{"compound": "C diffusion hop along (NH)_O–Si⁴⁺–O in Si(110)/SiO₂ interface model A at a strain of -2.0% (around site 20, ∠Si–O–Si = 139° and 135°)", "method": "PET-MAD (a learned potential)", "ΔEf referenced to the same atom in the Si crystal [eV]": 3.50, "reaction energy of the hop [eV]": 1.04}
{"compound": "Pb hopping along Si⁰-Ge(for Si²⁺)-O at a rough Si(001)/SiO2 interface (entry 7: Si-Si 2.40 Å, Si-O-Si 132°)", "method": "PET-MAD (a learned potential)", "ΔEf referenced to the same atom in the Si crystal [eV]": 1.41, "reaction energy of the hop [eV]": -1.78}
{"compound": "a-Ti₀.₅₀Si₀.₅₀/Si (contact sample 14, dopant: Se_Si, plane 3, site 4, NN: 4 Si)", "method": "PET-MAD (a learned potential, unrelaxed)", "segregation energy ΔE_seg vs. bulk [eV]": -0.946}
{"compound": "Sb for Si in plane 3 (site 1, with 4 Si as neighbours) at a contact of amorphous Ti0.50Si0.50 on Si, sample 7", "method": "r2SCAN (VASP, relaxed, spin orbit: False)", "segregation energy ΔE_seg vs. bulk [eV]": 0.034, "electron Schottky barrier shift ΔφBn [eV]": -0.384, "volume change on adding the dopant [Å3]": 8.40}
{"compound": "2-fold supercell of the (10-11) grain boundary in ruthenium with oxygen atoms in interstices 2 and 3", "method": "LDA (SIESTA, on a learned potential's structure, single-ζ)", "specific resistance AR [fΩ m²]": 0.7181}
{"compound": "Σ7 (123) boundary in molybdenum with sulfur replacing the host atom at its largest-volume site", "method": "LDA (SIESTA, on a learned potential's structure, single-ζ)", "specific resistance AR [fΩ m²]": 0.9132}
{"compound": "C hopping along Si³⁺-C(for O)-Si³⁺ at a Si(110)/SiO2 interface, model H (across 38: Si-O-Si 162°)", "method": "PET-MAD (a learned potential)", "reaction energy of the hop [eV]": 0.994, "migration energy barrier [eV]": 1.14}
{"compound": "Ru (10-13) grain boundary with co-segregated S (interstitial position 1) and C (interstitial position 3)", "method": "PET-MAD (a learned potential)", "segregation energy per defect [eV]": -0.615, "grain boundary excess volume [Å]": 0.830}
{"compound": "2-fold supercell of the Σ11(113) copper grain boundary with oxygen segregated to interstices 1 and 2", "method": "r2SCAN (VASP, on a learned potential's structure, mesh ang: 32)", "segregation energy per defect [eV]": -0.75, "boundary energy γ [J m⁻²]": -0.767}
{"compound": "B for Ge in the film (site 1, with 5 Ti and 1 Ge as neighbours) at a contact of amorphous Ti0.50(Si,Ge)0.50 on Si0.5Ge0.5, sample 13", "method": "DFT-r2SCAN", "volume change on adding the dopant [Å3]": 0.877, "residual energy after dopant removal [eV]": 6e-05, "unrecovered volume change after removing the dopant (magnitude) [Å3]": 0.045}
{"compound": "Σ5(210) GB in Cu with interstitial C at site 1", "method": "LDA (SIESTA, unrelaxed, basis: double-ζ polarised, transmission mesh ang: 130)", "specific resistance AR [fΩ m²]": 0.5962}
{"compound": "Σ5(310) boundary in Mo with co-segregated C (interstitial positions 1 and 2) and O (small-volume substitutional position)", "method": "PET-MAD (a learned potential)", "segregation energy per defect [eV]": -1.32, "boundary energy γ [J m⁻²]": -2.39, "grain boundary excess volume [Å]": 1.47}
{"compound": "single Ne atom moving along the O–Si⁴⁺–O linkage around site no. 16 (θ(Si–O–Si) = 143°, 152°) at the model B Si(001)–SiO₂ interface with +2.0% applied strain and a total charge of +1", "method": "PET-MAD (a learned potential)", "ΔEf referenced to the atom in the Si crystal and the host at the same charge q [eV]": -2.68, "migration energy barrier [eV]": 0.171}
{"compound": "Sn for Si in the film (site 11, with 7 Ti and 2 Si as neighbours) at a contact of amorphous Ti0.50Si0.50 on Si, sample 7", "method": "PET-MAD (a learned potential, unrelaxed)", "segregation energy ΔE_seg vs. bulk [eV]": 0.813}
{"compound": "a-Zr₀.₅₀Si₀.₅₀/Si (contact sample 2, dopant: Sn_Si, plane 4, site 1, NN: 4 Si)", "method": "HSE06 with spin–orbit coupling", "segregation energy ΔE_seg vs. bulk [eV]": 0.164, "electron Schottky barrier shift ΔφBn [eV]": -0.0294}
{"compound": "Σ3 twist (110) grain boundary in Mo with O in hole 2 and its tight atom taken out, in a 3-fold cell", "method": "PET-MAD (a learned potential)", "segregation energy per defect [eV]": -1.41, "boundary energy γ [J m⁻²]": 0.644, "grain boundary excess volume [Å]": 0.257}